Calculated properties

According to DFT-r2SCAN, a LaZn contact on InAlAs2(110) has an interfacial energy per unit area (γ_int) of -1.76 J m-2.
At the r2SCAN with HSE06 band edges level, a RhSi contact on H-terminated diamond(110) (remark: this method failed its lab check) shows an electron barrier height of 4.91 eV and a hole barrier height of 0.39 eV.
At the r2SCAN+rVV10 level, a TiS2 contact to single-layer GaSe shows an ideal work of separation (unrelaxed) of 0.239 J m-2, a monolayer–substrate separation of 3.403 angstrom, a work function Φ of the contact of 5.983 eV and a vacuum level shift on adding the 2D layer of -0.272 eV.
According to r2SCAN+rVV10, Al3Sc(111) bonded to Al-terminated Ti2AlN(0001) has a work of separation W_sep of 2.38 J m-2, a work of adhesion (limited to the metal's work of cohesion) of 2.38 J m-2, a θ_c of 54 degrees and an equilibrium interfacial distance d_0 of 2.38 angstrom.
According to r2SCAN+rVV10, TiO2(100) [P4_2/mnm]/hexagonal MoTe2(0001) has a work of separation W_sep of 0.31 J m-2, a minimum distance across the interface d_min of 3.29 angstrom and an interfacial dipole shift of 0.40 eV.
At the r2SCAN+rVV10 level, TaC(100)/Cu3PSe4(010) (remark: this method failed a lab check: work of separation) shows a work of separation W_sep of 1.12 J m-2.
According to r2SCAN+rVV10, P63/mmc NiSb(0001) on C2/c LaNbO4(22-1) has a minimum distance across the interface d_min of 1.83 angstrom and an interfacial dipole shift of 0.98 eV.
At the r2SCAN+rVV10 level, AgInO2(01-12)/MgO(100) shows a work of separation W_sep of 0.92 J m-2, a minimum distance across the interface d_min of 2.15 angstrom and an interfacial dipole shift of 0.83 eV.
According to r2SCAN+rVV10, Fdd2 Ag2O3(110) on P63/m Si3N4(10-10) has a work of separation W_sep of 2.99 J m-2, a minimum distance across the interface d_min of 1.29 angstrom and an interfacial dipole shift of 0.34 eV.
According to r2SCAN+rVV10 with HSE06 band edges, BaZnO2(10-10) with a BaWO4(101) overlayer has a VBM of BaWO4 relative to BaZnO2 of -2.11 eV and a CBM of BaWO4 relative to BaZnO2 of 0.12 eV.
According to a dielectric-dependent hybrid + SOC, KTaO3/Ca0.5Pb0.5SnO3 on SrTiO3(001) has a VBM of KTaO3 relative to Ca0.5Pb0.5SnO3 of -1.065 eV, a calculated band gap of KTaO3 of 3.854 eV and a calculated band gap of Ca0.5Pb0.5SnO3 of 3.514 eV.
According to HSE06 + SOC, the interface of CdS0.125Se0.875 with Hg0.1875Cd0.8125Se (substrate: GaSb(001)) has a CBM of Hg0.1875Cd0.8125Se relative to CdS0.125Se0.875 of -0.242 eV, a VBM of CdS0.125Se0.875 relative to Hg0.1875Cd0.8125Se of -0.155 eV, a calculated band gap of CdS0.125Se0.875 of 1.432 eV and a calculated band gap of Hg0.1875Cd0.8125Se of 1.035 eV.
According to r2SCAN+rVV10, Fm-3m TiC(100) on C2/m Lu2Si2O7(110) has a minimum distance across the interface d_min of 2.08 angstrom and an interfacial dipole shift of 0.09 eV.
According to a dielectric-dependent hybrid + SOC, the interface of Na0.5Ag0.5TaO3 with KTa0.75Sb0.25O3 (substrate: KTaO3(001)) (remark: this method failed a lab check: barrier for electrons) has a CBM of KTa0.75Sb0.25O3 relative to Na0.5Ag0.5TaO3 of -0.037 eV.
At the r2SCAN+rVV10 level, KTaO3(110)/cubic ZrO2(110) shows a work of separation W_sep of 1.79 J m-2, a minimum distance across the interface d_min of 1.91 angstrom and an interfacial dipole shift of 0.73 eV.
According to r2SCAN+rVV10, Ca(110)/ScAl3N4(010) [wurtzite (11-20)] (remark: this method failed a lab check: work of separation) has a work of separation W_sep of 1.49 J m-2.